Calculated properties

At the AM05 level, SrBaRu2O6 (space group No. 225) (remark: doubtful) shows a volume per atom of 12.4 Å3/atom.

At the AM05 level, BaYAs (space group No. 139) shows a volume per atom of 27.4 Å3/atom.

At the rigid-ion Morse (force field) level, ordered Mg0.5Zn0.5O (space group No. 31) (-1% [010] uniaxial strain) shows a volume per atom of 11.8 Å3/atom.

At the r²SCAN+rVV10 level, CdSnSe2 (space group P4mm) shows a volume per atom of 27.2 Å3/atom.